Simulation summary

Q: What does PBEsol give for the neutral V_In defect (site 3 of 3) in orthorhombic Sc₅In₃N₈ (Pmmm, #47) (pure-element reservoirs, 32-atom supercell) (remark: doubtful)?
A: The formation enthalpy is 4.49 eV.

Q: What does r²SCAN give for the (110) face of tetragonal Co₅Pd (P4/mmm, #123) (7.2-Å-thick slab) (remark: doubtful: it includes the strain energy of another functional's geometry)?
A: The E_surf is 2.14 J m-2.

Q: What does PBEsol+DMFT give for the (101̄1) face of rhombohedral Ni₂Se₃ (R3̄c, #167) (5.0-Å-thick slab)?
A: The maximum PM-phase persistent d-shell moment is 0.109 μ_B, the largest unscreened (instantaneous) d-shell local moment is 1.091 μ_B and the m*/m_band is 1.250.

Q: What does PBEsol give for Ti6GaN (R-3)?
A: The DOS within ~0.2 eV of E_F is 1.008 states/eV per atom, the VRH shear modulus G is 62.87 GPa, the Hill-averaged Young's modulus is 163.8 GPa, the second-order elastic constant C11 is 223.6 GPa, the second-order elastic constant C12 is 89.04 GPa and the second-order elastic constant C13 is 90.34 GPa.

Q: What does MEAM (force field) give for monoclinic Co₅NiAl₆ (P2/m, #10)?
A: The volume is 11.7 Å³/atom.

Task: estimate the r²SCAN result for a neutral Cu-on-Bi antisite in Pd9CuBi2 (P4/mmm) (24-atom cell, from the pure elements).
Answer: formation enthalpy 1.23 eV

Q: What does HSE06 give for the Sc_Bi defect in rhombohedral BiAlO₃ (1 of 8 replaced)?
A: The cell length a is 5.331 angstrom, the unit cell dimension c is 13.28 angstrom, the average nearest-neighbor distance at the 6-coordinate dopant site is 2.211 angstrom and the relative change in mean atomic volume is -2.067 %.

Task: estimate the PBEsol result for tetragonal RhNi₂Al₃ (P4/mmm, #123).
Answer: DOS within ~0.4 eV of E_F 0.417 states/eV per atom

Task: estimate the HSE06 result for the (101̄0) face of hexagonal Mg₃Y₃IrPt₂ (P6̄2m, #189) (6.3-Å-thick slab) (remark: doubtful).
Answer: DOS within ~0.2 eV of E_F 0.518 states/eV per atom

Task: estimate the HSE12s result for monoclinic Li₂ScMnSe₄ (P2/m, #10).
Answer: maximum local spin moment 4.435 μ_B

Task: estimate the HISS+SOC result for the (100) face of layered perovskite distrontium ruthenate (I4/mmm, #139) (3.8-Å-thick slab) (remark: doubtful).
Answer: calculated band-gap energy 1.42 eV

Q: What does r2SCAN+D3(BJ) give for the Bi_Se defect (site 1 of 4) in monoclinic TiSn₂S₂Se₄ (Cm, #8) (1 of 12 replaced)?
A: The substitution energy is 1.00 eV.

Task: estimate the LDA result for a (110) film of TiV5 (about 14 Å thick ({211} on the underlying cubic axes), with Nb for the outermost V).
Answer: work function Φ 3.49 eV

Task: estimate the r2SCAN+SOC result for tetragonal Pt₄PdZn₅ (P4/mmm, #123) (remark: doubtful: it includes the strain energy of another functional's geometry).
Answer: formation energy per atom -0.59 eV/atom

Task: estimate the r²SCAN result for orthorhombic Sn₃SiO₈ (Immm, #71).
Answer: θ_D from the mean sound velocity 596.5 K

Task: estimate the LDA result for the (010) surface of Sc6As5Se (C2/m) (17.2 Å film) (remark: doubtful: it includes the strain energy of another functional's geometry).
Answer: E_surf 1.75 J m-2